Computed values

r2SCAN meta-GGA gives InZr2N2 (P4/nmm) an energy above competing phases of 116 meV/atom and a states at Fermi level of 0.26 per eV per atom.
r2SCAN meta-GGA gives Fe1 O48 P1 Si22 (P1) an energy above competing phases of 27 meV/atom.
r2SCAN meta-GGA predicts that HgTiTe2 (P63/mmc) (remark: with spin-orbit coupling) has an energy above competing phases of 41 meV/atom.
r2SCAN meta-GGA gives C3 W1 Zr2 (C2/m) (remark: with spin-orbit coupling) an energy above competing phases of 82 meV/atom.
r2SCAN+rVV10 predicts that Al5 Be1 Cu4 Li1 Mg9 Te20 (I-4) has an energy above competing phases of 25 meV/atom and a cohesive energy of 3.38 eV/atom.
r2SCAN meta-GGA gives Nb4 Pb2 Ta19 (P4/mmm) an energy above competing phases of 35 meV/atom and a states at Fermi level of 1.18 per eV per atom.
r2SCAN meta-GGA gives O16 Sb5 Ta3 (P-1) an energy above competing phases of 3 meV/atom.
HSE06 hybrid DFT gives Bi3 Co1 Ni2 O8 (Pmc2_1) (remark: with spin-orbit coupling) an energy above competing phases of 88 meV/atom.
r2SCAN meta-GGA predicts that Sc2ZrMoN4 (P-1) has an energy above competing phases of 29 meV/atom and a states at Fermi level of 0.15 per eV per atom.
r2SCAN meta-GGA gives Mn3 O8 V3 (P-1) an energy above competing phases of -1 meV/atom.
r2SCAN+rVV10 gives Ir1 Mo2 Nb3 Te8 (P1) an energy above competing phases of 55 meV/atom and a states at Fermi level of 0.26 per eV per atom.
r2SCAN meta-GGA gives Ca4 Nb2 O9 (P2_1/c) an energy above competing phases of 15 meV/atom and a cohesive energy of 6.35 eV/atom.
r2SCAN meta-GGA gives In1 N6 P3 (I-42d) an energy above competing phases of 7 meV/atom.
r2SCAN+U predicts that RbK6Mo3O13 (P-1) has an energy above competing phases of 44 meV/atom.
r2SCAN meta-GGA gives Hf2 N2 Po1 (P-4m2) (remark: with spin-orbit coupling) an energy above competing phases of 92 meV/atom.
r2SCAN+rVV10 predicts that Cs3 N8 O8 Sc8 Zr4 (Cm) has an energy above competing phases of 35 meV/atom, a cohesive energy of 6.57 eV/atom and a states at Fermi level of 0.12 per eV per atom.